Computed values

Calculations on the 121Sb Mössbauer effect in antimony telluride (space group P-3m1) with r²SCAN+rVV10 yield a Mössbauer quadrupole coupling of antimony of -0.20 mm/s, a Sb-site V_zz of 0.45 ×10²¹ V/m² and an EFG asymmetry (Sb) of 0.00.
Calculations on the 189Os Mössbauer effect in CoOs2F12 (space group P-1) with r²SCAN+rVV10 yield a Mössbauer quadrupole coupling of osmium of -0.21 mm/s, an Os-site V_zz of -0.30 ×10²¹ V/m² and an EFG asymmetry (Os) of 0.70.
With DFT-r2SCAN, we obtain for the 189Os Mössbauer effect in LiOsO2F2 (space group P2_1/c) a Mössbauer quadrupole coupling of osmium of -15.34 mm/s, an Os-site V_zz of -21.5 ×10²¹ V/m² and an EFG asymmetry (Os) of 0.14.
With DFT-r2SCAN, we obtain for the 189Os Mössbauer effect in Ac2HgOsO8 (space group C2/m) a Mössbauer quadrupole coupling of osmium of 5.29 mm/s, an Os-site V_zz of 7.43 ×10²¹ V/m² and an EFG asymmetry (Os) of 0.25.